Simulation summary

m-hafnium oxide, lithium–tin complex (Li_i–Sn_Hf), charge +1 / r2SCAN / Q_O (Bader, single atom at r = 3.1 Å from the defect centre) -1.34 e / average partial charge from Bader analysis of 2 hafnium atoms 3.4 Å away from the defect center 2.64 e / Q_O (Bader, single atom at r = 3.6 Å from the defect centre) -1.36 e / Q_Hf (Bader, single atom at r = 3.6 Å from the defect centre) 2.66 e / Q_Hf (Bader, single atom at r = 3.7 Å from the defect centre) 2.63 e
monoclinic ZrO2 (P21/c), Ga on Zr's site next to Nb on Zr's site, charge 0 / r2SCAN / Q_O (Bader, single atom at r = 1.0 Å from the defect centre) -1.25 e / Q_O (Bader, single atom at r = 1.6 Å from the defect centre) -1.24 e / O QTAIM charge (single atom, 2.5 Å from the defect centre, lower-valued of 2 site types there) -1.34 e / Bader charge of one O atom 2.5 Å from the defect center (higher value of the 2 types at that distance) -1.23 e / Q_O (Bader, single atom at r = 2.7 Å from the defect centre) -1.35 e / Q_O (Bader, single atom at r = 2.9 Å from the defect centre) -1.34 e